* amorphous form of InGaZnO₄, H atom (of a hydroxyl; nearest O at 0.971 and 2.03 Å; its O has In at 2.19 Å (which has 6 O), In at 2.21 Å (5 O), In at 2.30 Å (5 O)) at an O vacancy holding two H (charge +2; as one H on metal and a hydroxyl; the missing O was bonded to 2 Ga and 1 Zn; nearest metals Ga at 2.0 Å, Zn at 2.1 Å, Ga at 2.5 Å, Ga at 3.1 Å and In at 3.4 Å): LAK on r²SCAN geometries (remark: such values missed their lab check, which had only other elements; a learned potential made the glass) quadrupole coupling C_Q of ²H 0.281 MHz, field-gradient asymmetry η 0.04